Computed values

When CsAg$_{2}$PS$_{4}$ (I$\bar{4}$2m) is calculated with GGA-PBEsol, the electron band mass is 0.23 mₑ.
When C6H14P4O4Te2 (P-1) (-1.2% biaxial strain in the (001) plane) is calculated with rVV10, the electron band mass is 0.89 mₑ.
When HBr phase III (Cmc21) (-2.4% biaxial strain in the (001) plane) is calculated with PBEsol+D3(BJ), the electron band mass is 0.34 mₑ.
When FeSi$_{2}$ (Cmce) (+3% (100) biaxial strain) is calculated with r²SCAN (remark: doubtful: two programs disagree under PBEsol), the electron band mass is 2.75 mₑ.
We ran LDA on C$_{14}$H$_{12}$N$_{2}$O$_{4}$ (P$\bar{1}$) (remark: doubtful) and found that its electron band mass is 2.98 mₑ.
We ran TASK on trigonal Al2 Lu1 O6 Y1 (#164) (+1% uniaxial strain along [1-100]) and found that its electron band mass is 0.43 mₑ.
We ran SCAN on MgAs$_{2}$O$_{6}$ (P$\bar{4}$2$_{1}$m) and found that its electron band mass is 0.24 mₑ.
We ran vdW-DF2 on Hf$_{2}$SnGeO$_{8}$ (I$\bar{4}$m2) (+1.5% shear deformation between [110] and [001]) and found that its electron band mass is 0.44 mₑ.
When C$_{7}$H$_{6}$N$_{4}$O (P$\bar{1}$) is calculated with LDA (remark: doubtful), the electron band mass is 5.58 mₑ.
When LiYBr$_{4}$ (P2/m) is calculated with TASK (remark: doubtful), the electron band mass is 1.15 mₑ.
We ran M06-SX on ordered BaS$_{0.25}$Se$_{0.75}$ (Cmmm) (remark: doubtful) and found that its electron band mass is 0.39 mₑ.
When PbCa$_{3}$O$_{4}$ (Pm$\bar{3}$m) is calculated with WC, the electron band mass is 0.72 mₑ.
We ran GGA-PBEsol on Gd2S3-type Y$_{2}$O$_{3}$ (-0.8% (001) biaxial strain) and found that its electron band mass is 0.61 mₑ.
We ran rev-vdW-DF2 on Ga$_{3}$AlSe$_{2}$S$_{2}$ (P3m1) and found that its electron band mass is 0.51 mₑ.
We ran mBJ on ilmenite-type ZnSnO3 (R-3) (-1% uniaxial strain along [0001]) and found that its electron band mass is 0.31 mₑ.
We ran r²SCAN on Na$_{4}$AlGa$_{3}$O$_{8}$ (P1) (with the lattice vectors of Cu$_{4}$AlGa$_{3}$O$_{8}$) and found that its electron band mass is 0.40 mₑ.
When In2GaB2N5 (R3m) is calculated with LAK, the electron band mass is 0.22 mₑ.
When calcium ferrite-type CaAl$_{2}$O$_{4}$ (at p = 16 GPa) is calculated with GLLB-SC, the electron band mass is 0.87 mₑ.
When ordered Ta$_{1.5}$Nb$_{0.5}$O$_{5}$ (Cm) (+1.6% (001) biaxial strain) is calculated with GGA-PBEsol (remark: doubtful), the electron band mass is 0.41 mₑ.
We ran GGA-PBEsol on IrN$_{2}$ (P2$_{1}$/c) (uniaxial strain ∥ [010]: -1%) and found that its electron band mass is 1.39 mₑ.
When Au$_{3}$NbS$_{2}$Se$_{2}$ (Cmm2) is calculated with vdW-DF-C09, the electron band mass is 0.23 mₑ.
We ran rev-vdW-DF2 on hexagonal Ge$_{2}$Bi$_{2}$Te$_{5}$ (-1.6% (0001) biaxial strain) and found that its electron band mass is 0.14 mₑ.
We ran GGA-PBEsol on Rb$_{2}$Pt$_{3}$S$_{4}$ (Fmmm) (-3% biaxial strain parallel to (001), zero out-of-plane strain) and found that its electron band mass is 0.80 mₑ.
When ScIn$_{3}$C$_{3}$ (P6$_{3}$/mmc) is calculated with r²SCAN+rVV10, the electron band mass is 0.11 mₑ.